Calculated properties

DFT (PBEsol) predicts that CoTe (space group P63/mmc, #194) has a cell volume per atom of 16.7 Å3/atom.

MS1 predicts that KMg2BO3Br2 (space group R32, #155) has a cell volume per atom of 23.5 Å3/atom.